Calculated properties

Formula	Case	Functional	Remark	Result
Si(111), with one H on each top Si atom	etch step (*Si)GeF3 + F(g) → *Si• + GeF4(g) (F• breaking the last Ge-Si back bond, from the Ge side), 1.15 nm² cell	RPBE//r²SCAN+rVV10	r2SCAN+rVV10 missed its lab check on barriers; a barrierless path may exist; a lower path may exist; its electronic state is in doubt; no saddle was found; semilocal DFT tends to lower or remove radicals' barriers	ΔE‡ relative to the initial state -0.03 eV; overall energy barrier, desorption included (largest energy rise from any state to any later state) 0.00 eV
amorphous SiO2 with 4.1 OH per nm²	etch step (*O)SiF3 + HF(g) + H2O(g) → *OH + H2O(g) + SiF4(g) (HF breaking the last Si-O back bond, with H2O as the proton's relay; once the site has reacted with 1 HF), at a site where one Si atom starts bonded to F at 1.56, F at 1.57, F at 1.57, O at 1.59 Å, 1.45 nm² cell	rev-vdW-DF2//r²SCAN+rVV10	r2SCAN+rVV10 missed its lab check on barriers; a barrierless path may exist; one patch of a glass that a learned potential made; one site of one small amorphous model; the surface is metastable, as it has a lower form	Ea from the adsorbed state 0.41 eV; ETS relative to the separated reactants -0.87 eV; reverse activation barrier relative to an intermediate 0.18 eV; overall energy barrier, desorption included (largest energy rise from any state to any later state) 1.09 eV
otherwise clean Si(001)-2×1, with its top two layers of Ge	reaction Cl* + H* → HCl(g) (recombinative desorption) at the two atoms of one dimer (Ge-Cl and Ge-H), 2.36 nm² cell	rev-vdW-DF2//r²SCAN+rVV10	r2SCAN+rVV10 missed its lab check on barriers	forward reaction barrier, Ea,fwd 1.42 eV; reverse reaction barrier relative to the adsorbed product state 0.11 eV; overall activation energy, largest rise from any state to a later one, with desorption included 1.57 eV
hydroxylated (-111) surface of monoclinic HfO₂ with terminal and bridging OH coverages of 2.3 and 2.3 nm⁻², respectively	reaction O-H* + MoO2Cl2 → O-MoO2Cl* + HCl, lateral cell area: 1.31 nm²	ωB97M-V//r²SCAN+rVV10	r2SCAN+rVV10 missed its lab check on barriers; a lower path may exist	activation barrier relative to the adsorbed state 0.68 eV; apparent activation energy relative to the separated reactants -1.73 eV
4H-SiC(000-1) (rest of the surface covered with H)	reaction SiH2Cl* + H* → SiH2* + HCl(g) (elimination from an adsorbed fragment; the group's Cl leaves with the other site's H, and its Si atom bonds to that site) at two neighbouring top atoms (C-SiH2Cl and C-H), periodic cell with a 0.98 nm² cross section	HSE06-D3(BJ)//r²SCAN+rVV10 with a CCSD(T) cluster correction	not checked against measurements	barrier height ΔE‡ 3.11 eV; reverse barrier height measured from the adsorbed product state 0.45 eV
clean (110) facet of Mo	reaction BuSH → C4H9S* + H* (BuSH = butanethiol), lateral cell area: 1.12 nm²	optB88-vdW//r²SCAN+rVV10	r2SCAN+rVV10 missed its lab check on barriers	activation barrier relative to the adsorbed state 0.18 eV; apparent activation energy relative to the separated reactants -1.67 eV
OH-terminated amorphous Al₂O₃ (7.2 OH nm⁻²)	reaction C3H9OSi* + H2 → C3H10OSi + H* at a full inhibitor layer of (dimethylamino)trimethylsilane (bound by SiMe3(NMe2) + H* → SiC3H9* + C2H7N; 2.7 per nm²), lateral cell area: 1.11 nm²	optB88-vdW//r²SCAN+rVV10	r2SCAN+rVV10 missed its lab check on layers' densities and losses; one patch of a glass that a learned potential made; the slab has a lower form	activation barrier relative to the adsorbed state 2.14 eV; apparent activation energy relative to the separated reactants 1.98 eV; energy change of reaction from isolated reactants to adsorbed products 1.62 eV; energy of the separated products relative to the separated reactants 2.13 eV; ΔE_des (gaseous product) 0.51 eV
fluorinated m-ZrO₂(-111) with 18.0 F/nm²	ligand transfer F* + AlCl(CH3)2 → Cl* + AlF(CH3)2, which hands Cl to a top Zr atom (originally bonded to 5 F and 3 O), lateral cell area of 1.33 nm²	rev-vdW-DF2//r²SCAN+rVV10	r2SCAN+rVV10 missed its lab check on barriers; a higher saddle may lie on the way; the barrier may be largely the molecule's release from another site; the starting site has a lower form; the surface is metastable, as it has a lower form	Ea from the adsorbed state 0.72 eV; ETS relative to the separated reactants -0.48 eV; activation energy of the reverse reaction, measured from the adsorbed products 0.63 eV
(001)-oriented SnF₄ surface	ligand transfer F* + BCl3 → Cl* + BFCl2, which hands Cl to a top Sn atom (originally bonded to 6 F), lateral cell area of 1.65 nm²	rev-vdW-DF2//r²SCAN+rVV10	r2SCAN+rVV10 missed its lab check on barriers	Ea from the adsorbed state 0.54 eV; ETS relative to the separated reactants 0.33 eV; activation energy of the reverse reaction, measured from the adsorbed products 1.44 eV; overall energy barrier, desorption included (largest energy rise from any state to any later state) 0.54 eV
clean (111) facet of Cu	reaction PhNMe2 → C8H10N* + H* (by C-H scission; PhNMe2 = N,N-dimethylaniline), lateral cell area: 0.88 nm²	r²SCAN+rVV10	this method missed its lab check on barriers	activation barrier relative to the adsorbed state 1.17 eV; apparent activation energy relative to the separated reactants -0.15 eV
phosphosilicate glass with one P to eight Si (modelled as Si32P4O74)	reaction P-O + HF → P-F + H-O of one molecule with one P-O bond, at one 1.58 Å bond picked for a low transition state, with the attacked P bonded to 4 O, and the leaving O to 2 P at an angle of 132° to the bond	rev-vdW-DF2 on r²SCAN+rVV10 geometries	barely checked against measurements; the glass is a bond-switching model; other bonds change too; probably about 0.2 eV too low, to judge by coupled cluster on molecules; the highest of 3 saddles; the molecule is no longer intact at the start; the H passes by way of another atom; a higher saddle may lie on the way	activation energy relative to the molecule's lowest-energy state next to the bond 0.83 eV
β-Si₃N₄(0001) with 6.0 × 10¹⁴ cm⁻² OH and 6.0 × 10¹⁴ cm⁻² NH	reaction O-H* + SiMe2(NMe2)2 → O-SiMe2(NMe2)* + HNMe2 (SiMe2(NMe2)2 = bis(dimethylamino)dimethylsilane), lateral cell area: 1.50 nm²	HSE06-D3(BJ)//r²SCAN+rVV10	r2SCAN+rVV10 missed its lab check on barriers; a lower path may exist; the slab has a lower form	activation barrier relative to the adsorbed state 0.79 eV; apparent activation energy relative to the separated reactants -0.22 eV